MACE-MPA-0 (machine-learned potential) predicts that AgCuGeO3 (Pmm2, no. 25) has an enthalpy of formation of -0.95 eV atom⁻¹. PET-OMat-S (machine-learned potential) gives In3Pt2Li (R3m, no. 160) an enthalpy of formation of -0.50 eV atom⁻¹. PET-MAD-S 1.6 (machine-learned potential) gives SnCuAu2 (P2_1/m, no. 11) an enthalpy of formation of 0.01 eV atom⁻¹. DFT-PBEsol gives ordered Zn0.5Cd0.5Te (P4/mmm, no. 123) an enthalpy of formation of -0.17 eV atom⁻¹. DFT-PBE gives NaLiB2O4 (I-4) (I-4 order with 33% unlike pairs) an enthalpy of formation of -2.26 eV atom⁻¹. DFT (LDA) predicts that GaInMgO4 (Imma, no. 74) (remark: doubtful: it includes the strain energy of another functional's geometry) has an enthalpy of formation of -2.31 eV atom⁻¹. DFT-PBE gives tetrataenite (FeNi) (initial structure: P4/mmm) (remark: doubtful: it includes the strain energy of another functional's geometry) an enthalpy of formation of -0.06 eV atom⁻¹. DFT (LDA) predicts that NiPd2PtSi4 (Pm, no. 6) (remark: doubtful: it includes the strain energy of another functional's geometry) has an enthalpy of formation of -0.64 eV atom⁻¹. DFT-PBEsol predicts that TaBiTe4 (R-3m, no. 166) has an enthalpy of formation of -0.11 eV atom⁻¹. DFT-r2SCAN predicts that ZrVC2 (P4/mmm, no. 123) has an enthalpy of formation of -0.59 eV atom⁻¹. PET-OMat-S (machine-learned potential) gives TaW2CN2 (P3m1) an enthalpy of formation of -0.48 eV atom⁻¹. DFT-PBEsol gives PbHfO3 (lead hafnium oxide) (P4mm, no. 99) an enthalpy of formation of -2.65 eV atom⁻¹. r²SCAN+SOC predicts that In2AgAu6Pd (P3m1, no. 156) (remark: doubtful: it includes the strain energy of another functional's geometry) has an enthalpy of formation of -0.09 eV atom⁻¹. DFT-PBEsol predicts that ZrTaCN (P4/mmm, no. 123) has an enthalpy of formation of -1.25 eV atom⁻¹. PBE+D3(BJ) gives WReS2Se2 (P-6m2, no. 187) an enthalpy of formation of -0.51 eV atom⁻¹. DFT (LDA) gives Rh3Ge (Pm-3m, no. 221) an enthalpy of formation of -0.22 eV atom⁻¹. DFT (LDA) predicts that CdCuO2 (P4/mmm) (remark: doubtful: it includes the strain energy of another functional's geometry) has an enthalpy of formation of -0.87 eV atom⁻¹. DFT-PBE predicts that ordered Ru2Ge0.5Sn0.5 (P-6m2, no. 187) (remark: doubtful: it includes the strain energy of another functional's geometry) has an enthalpy of formation of 0.24 eV atom⁻¹. rev-vdW-DF2 gives ReAsF (P-6m2, no. 187) an enthalpy of formation of -0.11 eV atom⁻¹. revPBE predicts that Mn6Cd2CN (P4/mmm) (remark: doubtful: it includes the strain energy of another functional's geometry) has an enthalpy of formation of -0.10 eV atom⁻¹. Measurements on HfO2 (P21/c) find a formation enthalpy of -1144.7 kJ/mol (monoclinic, 298 K). DFT-PBE gives monoclinic HfO2 (P21/c) (remark: doubtful: it includes the strain energy of another functional's geometry) an enthalpy of formation of -3.45 eV atom⁻¹. DFT-PBE gives ordered Sn0.125Si0.875C (Pm, no. 6) an enthalpy of formation of -0.08 eV atom⁻¹. In experiments on Cr2S3 (phase not stated), the formation enthalpy is -110 kcal/mol (298 K). DFT-PBE gives rhombohedral chromic sulfide (remark: not the ground state) an enthalpy of formation of -0.72 eV atom⁻¹. DFT-PBE predicts that Ni2Rh3B4 (P6_3/mmc, no. 194) has an enthalpy of formation of -0.28 eV atom⁻¹.